DFT results

Task: estimate the ωB97M-V/SMD//B3LYP-D4 result for the fourth intermediate in the aqueous cleavage of the Si-N bond of Si(OSiH3)2(NH2)-NHSiH3 (a cluster model of silicon oxynitride) by water (helped by NH3) (3 further explicit waters, etchant at 1 mol/L, associative path; at this point: adduct).
Answer: Si(central)–N(leaving) Wiberg index 0.42, central Si atomic charge (IAO) 1.81 e and IAO atomic charge on the departing N atom -0.95 e

Task: estimate the ωB97M-V/SMD//B3LYP-D4 result for the third transition state in the aqueous cleavage of the Si-N bond of SiF3-N(SiH3)2 (a cluster model of silicon nitride) by acetic acid (3 further explicit waters, etchant at 1 mol/L, associative path; at this point: 2 H transfers).
Answer: Si(central)–N(leaving) Wiberg index 0.60, central Si atomic charge (IAO) 1.97 e and IAO atomic charge on the departing N atom -1.25 e